A two-dimensional structure of VSnS₂Se₂ (Pm) (1-layer) was studied in LDA (remark: doubtful: differences from other cells or methods may come from unequal k-meshes, smearings or other settings), where its electron spin polarization in an energy window around E_F equals 13.47 % and its maximum site-projected spin moment equals 0.440 μ_B.
Within r2SCAN, the NiAs-type chromium antimonide (101̄0) surface (d_slab = 3.5 Å) (remark: doubtful: a reported test of magnetic order or of stability may not show what is said of it) is found to have an electron spin polarization in an energy window around E_F of -10.09 %.
Within LDA, Cr₅Te₈ (C2/m) is found to have an electron spin polarization in an energy window around E_F of 14.67 % and a maximum site-projected spin moment of 2.605 μ_B.
The Co_Pd⁰ defect in Fe₄Co₃Pd (Im3̄m) (32-atom supercell) was studied in LDA, where its electron spin polarization in an energy window around E_F equals -65.49 %, its net spin magnetic moment per cell equals 67.6 μ_B and its maximum site-projected spin moment equals 2.694 μ_B.
A two-dimensional structure of Cr₂SbBr₂I (Pmm2) (1-layer) was studied in LDA, where its electron spin polarization in an energy window around E_F equals 85.91 % and its maximum site-projected spin moment equals 3.728 μ_B.
The (110) surface of FeMn (Pm-3m) (5.9 Å film) was studied in MS2, where its electron spin polarization in an energy window around E_F equals -28.02 % and its maximum site-projected spin moment equals 3.493 μ_B.
güggenite (MgCu₂O₃) was studied in PBE (remark: doubtful), where its electron spin polarization in an energy window around E_F equals 5.17 %.
Within LDA, a film, in (100) orientation, of CoFe (roughly 8 Å in thickness, outermost Fe sites occupied by Pt) (remark: doubtful) is found to have an electron spin polarization in an energy window around E_F of -71.33 %.
Fe substituting for Co in HfCo2 (Fd-3m) (1 in 16) was studied in PBEsol (remark: doubtful), where its electron spin polarization in an energy window around E_F equals -24.11 %, its net spin magnetic moment per cell equals 8.321 μ_B and its maximum site-projected spin moment equals 1.617 μ_B.
The (110) surface of L10 NiFe (P4/mmm) (5.2 Å film) was studied in PBEsol (remark: doubtful), where its electron spin polarization in an energy window around E_F equals -58.88 %.
As substituting for Si in Co2CrSi (Fm-3m) (1 in 8) was studied in r2SCAN (remark: doubtful: the average over energy may be far from the value at the Fermi level itself, and can even change the other way), where its electron spin polarization in an energy window around E_F equals 98.47 %.
the NiCu (112̄0) surface (P6̄m2) (d_slab = 4.9 Å) was studied in PBEsol (remark: doubtful), where its electron spin polarization in an energy window around E_F equals -59.67 % and its maximum site-projected spin moment equals 0.510 μ_B.
the FeRu (001) surface (Fd3̄m) (d_slab = 7.3 Å) was studied in r²SCAN+rVV10 (remark: not the ground state), where its electron spin polarization in an energy window around E_F equals 1.80 % and its maximum site-projected spin moment equals 2.992 μ_B.
Within PBEsol, half-Heusler MnCoSb (F4̄3m) (remark: doubtful: the average over energy may be far from the value at the Fermi level itself, and can even change the other way) is found to have an electron spin polarization in an energy window around E_F of 69.08 %.
the L12 Fe₃Pt (111) surface (Pm3̄m) (d_slab = 6.4 Å) was studied in LDA (VWN) (remark: doubtful), where its electron spin polarization in an energy window around E_F equals -52.19 %.
Within PBE, the (10-11) surface of CoAl (R-3m) (9.3 Å film) (remark: doubtful) is found to have an electron spin polarization in an energy window around E_F of -42.65 %.